r2SCAN with HSE06 band edges run on monoclinic Al7 B1 N8 in Cm, No. 8, Ti on the Al site, ordered-alloy cell, site 4b, N coordination number 4, mean interatomic distance to these N atoms 1.90 Å (remark: less sure for a partly filled d or f shell; the host's gap may be too narrow; this method missed its lab check) finished: transition level above valence band (+1/0) = 3.40 eV, transition level below conduction band (+1/0) = 1.69 eV, transition level above valence band (0/-1) = 4.42 eV, transition level below conduction band (0/-1) = 0.67 eV
HSE06 run on an adatom of Au on free-standing monolayer antimonene (buckled honeycomb) (remark: such values missed their lab check) finished: transition level above valence band (+1/0) = 0.43 eV, transition level below conduction band (+1/0) = 1.38 eV, transition level relative to the vacuum level (+1/0) = -4.82 eV, transition level above valence band (0/-1) = 1.10 eV, transition level below conduction band (0/-1) = 0.70 eV, transition level relative to the vacuum level (0/-1) = -4.14 eV